First-principles data

compound	system	theory	remark	¹⁷O QCC (C_Q) [MHz]
low-density amorphous InGaZnO4 (5.53 g/cm³)	O atom (bonded to 1 In, 1 Ga and 1 Zn; 3.69 Å from the defect) at interstitial H (charge -1; as a hydroxyl; nearest metals Ga at 2.4 Å, Zn at 2.5 Å, Ga at 2.7 Å, In at 2.9 Å and Zn at 3.0 Å)	HSE06 on r2SCAN geometries	such values missed their lab check; a learned potential made the glass; metals trap two of the electrons, and in HSE06 such forms are almost never as stable as charge +1; includes a lasting rearrangement of the glass	5.10